Simulation summary

[r2SCAN meta-GGA] RuRhPt in I4mm, No. 107: Ru-4d N(EF) per eV per Ru atom = 1.05, Rh-4d N(EF) per eV per Rh atom = 0.80, Pt-5d N(EF) per eV per Pt atom = 0.54
[r2SCAN meta-GGA] FeIr5In4 in P4/mmm, No. 123: Fe-3d N(EF) per eV per Fe atom = 0.47, Ir-5d N(EF) per eV per Ir atom = 0.45, In-5s N(EF) per eV per In atom = 0.019, In-5p N(EF) per eV per In atom = 0.12
[r2SCAN meta-GGA] Ca6Si2Sb in Immm: Ca-3d N(EF) per eV per Ca atom = 0.31, Si-3p N(EF) per eV per Si atom = 0.22, Sb-5s N(EF) per eV per Sb atom = 0.001, Sb-5p N(EF) per eV per Sb atom = 0.025
[r2SCAN meta-GGA] Sc2Zr in C2/c, No. 15: Sc-3d N(EF) per eV per Sc atom = 0.91, Zr-4d N(EF) per eV per Zr atom = 1.01
[r2SCAN meta-GGA] V2CrMn in F-43m: V-3d N(EF) per eV per V atom = 0.74, Cr-3d N(EF) per eV per Cr atom = 0.61, Mn-3d N(EF) per eV per Mn atom = 0.29
[r2SCAN meta-GGA] MgPt2Ag in P4/mmm, No. 123: Pt-5d N(EF) per eV per Pt atom = 0.36, Ag-4d N(EF) per eV per Ag atom = 0.064
[r2SCAN meta-GGA] HfTi2Al2 in P4/mbm, No. 127: Hf-5d N(EF) per eV per Hf atom = 0.59, Ti-3d N(EF) per eV per Ti atom = 0.81, Al-3p N(EF) per eV per Al atom = 0.13
[r2SCAN meta-GGA] SrPtIn4 in Pmma, No. 51: Sr-4d N(EF) per eV per Sr atom = 0.25, Pt-5d N(EF) per eV per Pt atom = 0.29, In-5s N(EF) per eV per In atom = 0.14, In-5p N(EF) per eV per In atom = 0.21